Within r2SCAN meta-GGA, Ru<sub>Al</sub> in tetragonal Ru<sub>2</sub>Al<sub>3</sub> (#139) (Wyckoff position 4e (Al)) (remark: it's magnetic in only some functionals) is found to have a relaxation volume (245-site supercell) of 1.4 Å³, a distance from the defect atom to the nearest Ru atom of 2.58 Å, a displacement of the Ru defect atom from the center of its site of 0.10 Å, a Bader charge of the Ru defect atom of -1.10 e and a local magnetic moment of the Ru defect atom along the cell's of 1.05 μB. Within PBEsol + dilute-defect thermodynamics, V<sub>Y</sub> in hexagonal Al<sub>3</sub>Y (#194) (remark: the same calculation in r2SCAN missed its lab check on diffusion in compounds) is found to have an effective (Arrhenius) formation energy at 300 °C (stoichiometric crystal) of 1.90 eV, an effective (Arrhenius) formation energy at 300 °C (0.2 at.% excess Al) of 0.70 eV and an effective (Arrhenius) formation energy at 300 °C (0.2 at.% excess Y) of 3.78 eV. Within r2SCAN meta-GGA, an H atom (neighbours Zn at 1.62 Å (which has 3 O), Zn at 1.69 Å (4 O); nearest O at 2.44 and 2.44 Å) at interstitial H (charge -1; as H on metal; nearest metals Zn at 1.6 Å, Zn at 1.7 Å, Ga at 2.7 Å, In at 2.9 Å and In at 3.3 Å) in non-crystalline InGaZnO<sub>4</sub> formed by cooling at 3 kelvin per picosecond (remark: such values missed their lab check, which had only other elements; a learned potential made the glass; usually not the lowest form at this charge) is found to have a quadrupole coupling C_Q of ²H of 0.048 MHz and a field-gradient asymmetry η of 0.86. h-BN-like layered hexagonal GaN (layers held flat) (coherent with the wurtzite (0001) plane under +2% biaxial strain) was studied in r2SCAN meta-GGA (remark: not checked against measurements), where its energy relative to the wurtzite film equals 486.4 meV per formula unit. Within r2SCAN on r2SCAN+rVV10 geometries, a surface O atom (bonded to 2 Al, and to Al of the adsorbate; level with the adsorbate-free surface's top heavy atom; one of 2 alike) beside the adsorbed product of the step O-H* + O-AlMeCl* → (O)2AlCl* + CH4 (earlier: AlMe2Cl monomer binds at O-H and loses Me as CH4) on hydroxylated (0001) surface of α-Al<sub>2</sub>O<sub>3</sub> with a bridging OH density of 15.3 nm⁻² (adsorption density 0.73 nm⁻²) (remark: the product may have lower forms) is found to have a Bader charge of O (ground state) of -1.65 e, a Bader charge of O (with the core hole, counting its charge) of -0.92 e and a range of the initial-state O 1s shifts over the like atoms (highest less lowest) of 0.10 eV. Within PBE0-D3(BJ)//ωB97X-D3(BJ), bond scission in a free ZrCl<sub>4</sub>(AsH<sub>3</sub>) molecule to form ZrCl<sub>4</sub> and AsH<sub>3</sub> (remark: not checked against measurements) is found to have a bond dissociation energy at 0 K of 0.33 eV. Within PBEsol on r2SCAN geometries, the model's only O atom bonded to one Ta in the amorphous Ta2O5 in a stack of Ta<sub>2</sub>O<sub>5</sub> (amorphous) contacted on both sides by TiN(001) (remark: atoms' shifts narrowly missed their lab check; one small model of the interface; the shift's zero is unsure by a few tenths of an eV) is found to have an initial-state O 1s binding-energy shift (relative to the mean line 3 to 5.5 Å from the metal in the amorphous Ta2O5) of -0.88 eV. the gas-phase reaction Al(CF3)Cl2 → AlCl2 + CF3 was studied in PBE0-D3(BJ), where its Al-C distance to the leaving ligand in the reactant equals 2.014 Å, its total Wiberg-Mayer bond order to the leaving ligand equals 0.72, its relaxed force constant of the bond that breaks equals 210 N/m, its Bader charge on the leaving ligand in the reactant equals -0.76 e and its electronic dissociation energy to unrelaxed fragments equals 322 kJ/mol. the gas-phase reaction SiH(NMe2)3 + H2O → SiH(NMe2)2(OH) + HNMe2 was studied in transition-state theory on ωB97M(2)//PBE0-D3(BJ) (remark: not checked against measurements; the barrier from the reactants' complex may be much higher), where its log10 of the rate per molecule in s⁻¹ under 100 Pa of the co-reactant (200 °C) equals -6.0, its log10 of the rate per molecule in s⁻¹ under 100 Pa of the co-reactant (300 °C) equals -4.6 and its log10 of the rate per molecule in s⁻¹ under 100 Pa of the co-reactant (400 °C) equals -3.7. Co<sub>i</sub> in 3C-SiC was studied in r2SCAN with HSE06 band edges (remark: a lower state may be missing), where its zero phonon line (hole capture at charge 0) equals 1.41 eV, its relaxation energy (hole capture at charge 0) equals 0.34 eV, its mean phonon energy (hole capture at charge 0) equals 79 meV, its lower bound on the Huang Rhys factor (hole capture at charge 0) equals 4.3, its classical barrier to nonradiative capture (hole capture at charge 0) equals 0.82 eV and its emission width at 300 K (hole capture at charge 0) equals 0.41 eV. Within HSE06 ΔSCF on r2SCAN+rVV10 geometries, an O atom (in ClMoO2; bonded to Mo, and to Hf of the surface) of the adsorbed product of the step O-H* + MoO2Cl2 → O-MoO2Cl* + HCl on hydroxyl-covered monoclinic HfO<sub>2</sub>(001) with a bridging OH density of 7.6 × 10¹⁴ cm⁻² (adsorption density 0.95 nm⁻²) (remark: not checked against measurements; the product may have lower forms) is found to have a core-level O 1s binding-energy shift (relative to O bonded to Mo in gaseous MoO2Cl2) of -2.32 eV. Within HSE06 hybrid DFT, Pca2₁ Hf<sub>0.5</sub>Zr<sub>0.5</sub>O<sub>2</sub> with 6.25% Er on cation sites, compensated by vacancies on 1.56% of O sites (zero external stress, random alloy modelled by one Hf<sub>15</sub>Zr<sub>15</sub>Er<sub>2</sub>O<sub>63</sub> SQS) (remark: not checked against measurements) is found to have a mean optical permittivity of 4.49. the gas-phase dissociation Hguan → (CH3)2CHNHC(N(CH3)2)NC(CH3)2 + H (parent molecule: N,N'-diisopropyl-N'',N''-dimethylguanidine) was studied in r2SCAN-D4//ωB97X-D3(BJ) (remark: not checked against measurements), where its bond dissociation energy at 0 K equals 3.46 eV. A surface O atom (bonded to H and 2 Zn; donating an H bond to O; 0.2 Å above the adsorbate-free surface's top heavy atom; one of 2 alike) beside the adsorbed product of the step O-ZnEt* + H2O → O-Zn(OH)* + C2H6 (earlier: ZnEt2 binds at O-H and loses Et as C2H6) on hydroxylated wurtzite ZnO(0001), with 5.6 bridging OH per nm² (coverage 0.92 per nm²) was studied in r2SCAN ΔSCF on r2SCAN+rVV10 geometries (remark: its lab check passed, but had no case like this; the slab has an unscreened polarization field; the slab's own field lowers the top's lines by roughly 0.2 eV against the substrate's; the product may have lower forms), where its core-level O 1s binding energy (from the vacuum level of the adsorbate-free surface, calibrated to one measured line) equals 533.98 eV, its core-level O 1s binding-energy shift (relative to the substrate's own line) equals 0.71 eV and its initial-state part of the O 1s shift (relative to the substrate's own line) equals -0.24 eV. Within ωB97M(2)//PBE0-D3(BJ), the gas-phase reaction PEt3 + H2O → PEt2(OH) + C2H6 (remark: not checked against measurements) is found to have a reaction enthalpy at 298 K of -39.1 kJ/mol. the isolated neutral Ar–Rh diatomic system (lowest electronic state found, relative to the separated-atom limit) was studied in scalar-relativistic CCSD(T) (remark: not checked against measurements), where its interaction energy (0.3 Å apart) equals 5728.6 eV, its interaction energy (0.35 Å apart) equals 3957.3 eV, its interaction energy (0.4 Å apart) equals 2748.4 eV, its interaction energy (0.45 Å apart) equals 1972.1 eV, its interaction energy (0.5 Å apart) equals 1455.0 eV and its interaction energy (0.6 Å apart) equals 841.7 eV.